Computed values

When L12 ScAl3 [Pm-3m] is calculated with PBE (remark: doubtful), the Fermi-surface average of v_F is 7.184 10⁵ m/s. When CuRu3 [R-3m] is calculated with rSCAN (remark: doubtful), the Fermi-surface average of v_F is 5.214 10⁵ m/s. We ran BLYP on rock-salt tin monophosphide (remark: doubtful) and found that its Fermi-surface average of v_F is 13.53 10⁵ m/s. We ran r²SCAN+rVV10 on AlAg [P3̄m1, no. 164] (remark: doubtful) and found that its Fermi-surface average of v_F is 7.411 10⁵ m/s. When anti-NiAs-type niobium nitride is calculated with r2SCAN (remark: doubtful), the Fermi-surface average of v_F is 4.595 10⁵ m/s. We ran PBEsol on rock-salt tin arsenide [Fm3̄m, no. 225] (sheared by +1.2% between the [110] and [001] axes) and found that its Fermi-surface average of v_F is 14.34 10⁵ m/s. We ran LDA on B2 FeTi (+3.6% (001) biaxial strain) and found that its Fermi-surface average of v_F is 3.772 10⁵ m/s. When platinum [Im3̄m, no. 229] is calculated with PBEsol, the Fermi-surface average of v_F is 6.756 10⁵ m/s.